Q: What does DD-r2SCANH give for SrO<sub>2</sub> (Pnma) (pressurized to 10 GPa)?
A: The computed smallest direct gap is 7.689 eV.

Q: What does HSE06+D3 give for ordered AsSe<sub>1.5</sub>S<sub>0.5</sub> (Cm) (constrained to the Sb<sub>2</sub>Se<sub>3</sub>S lattice)?
A: The computed smallest direct gap is 1.258 eV.

Q: What does M06 give for AgZnSeH (R-3m)?
A: The computed smallest direct gap is 3.190 eV.

Task: estimate the rSCAN result for Pb<sub>2</sub>HfTiO<sub>6</sub> (Fm-3m).
Answer: computed smallest direct gap 2.963 eV

Task: estimate the HSE06+D3 result for ordered In<sub>0.75</sub>Ga<sub>0.25</sub>Se (R3m).
Answer: computed smallest direct gap 1.221 eV

Q: What does GGA-PBEsol give for Mg<sub>6</sub>TiO<sub>8</sub> (Fm-3m) (uniaxial ε_[001] = +2%, ε<sub>⊥</sub> = 0)?
A: The computed smallest direct gap is 3.697 eV.

Task: estimate the vdW-DF-cx result for SnPb<sub>2</sub>O<sub>4</sub> (Pmc2<sub>1</sub>).
Answer: computed smallest direct gap 0.457 eV

Experiment gives unstrained Al2SiO5 (kyanite, P-1) a band gap of 9.4 eV (300 K, normal-incidence specular reflectance).
Task: estimate the WC result for kyanite (Al<sub>2</sub>SiO<sub>5</sub>) ((001) biaxial strain, ε = +2%) (remark: doubtful: a label or description may not fit the structure that was computed).
Answer: computed smallest direct gap 5.484 eV

Task: estimate the SCAN0 result for NaBaHgBi (F-43m) ((111) biaxial strain, ε = +1.5%).
Answer: computed smallest direct gap 1.712 eV

Q: What does B3LYP give for Cs<sub>2</sub>AuCuTe<sub>2</sub> (C2/m) (constrained to the Rb<sub>2</sub>AuCuTe<sub>2</sub> lattice)?
A: The computed smallest direct gap is 2.775 eV.

Q: What does vdW-DF3-opt1 give for ordered GeSe<sub>0.5</sub>Te<sub>0.5</sub> (Pmn2<sub>1</sub>)?
A: The computed smallest direct gap is 0.600 eV.

Task: estimate the HSE06+D3(BJ) result for CH<sub>6</sub>F<sub>6</sub>N<sub>3</sub>As (R-3m) (pressurized to 3 GPa).
Answer: computed smallest direct gap 5.329 eV

Q: What does M06-2X give for GaAl<sub>7</sub>P<sub>2</sub>As<sub>6</sub> (Pm) ((100) biaxial strain, ε = +2%)?
A: The computed smallest direct gap is 4.002 eV.

Q: What does evGW0@r2SCAN give for SiSe<sub>2</sub> (P-3m1)?
A: The computed smallest direct gap is 2.069 eV.

Q: What does HSE give for a sheet of CdSn5O6?
A: The computed smallest direct gap is 2.287 eV.

Q: What does HSE06+D3 give for S (C2/c) (at 3 GPa)?
A: The computed smallest direct gap is 2.654 eV.

Task: estimate the r²SCAN result for KNaSrCaBr6 (R3).
Answer: computed smallest direct gap 5.241 eV

As measured, BaTiO3 (tetragonal, P4mm) has a smallest direct gap of 3.13 eV (single crystal, 298 K, from k^2 extrapolation, optical absorption edge).
Task: estimate the LDA+SOC result for BaTiO3 (P63/mmc).
Answer: computed smallest direct gap 1.606 eV

Q: What does HSE give for LuTaSe<sub>4</sub> (P2/c) (pressurized to 0.5 GPa)?
A: The computed smallest direct gap is 1.232 eV.

Q: What does HSE give for Ti<sub>2</sub>RuNiBi<sub>2</sub> (I-42d) (constrained to the Ti<sub>2</sub>RuNiSb<sub>2</sub> lattice)?
A: The computed smallest direct gap is 0.873 eV.

Q: What does HSE give for Zn<sub>7</sub>PbSe<sub>7</sub>Te (P3m1)?
A: The computed smallest direct gap is 1.609 eV.

Task: estimate the HSE result for AuIF<sub>6</sub> (R-3).
Answer: computed smallest direct gap 2.735 eV and hole mass (harmonic mean over directions) 0.475 m_e

Q: What does r2SCAN+SOC give for CsScS<sub>2</sub> (P6<sub>3</sub>/mmc) (pressurized to 1.5 GPa)?
A: The computed smallest direct gap is 2.905 eV.

Task: estimate the WC result for Al5Sb3Te3 (Pmm2) (+1.5% biaxial strain in the (001) plane, other dimensions held).
Answer: computed smallest direct gap 0.690 eV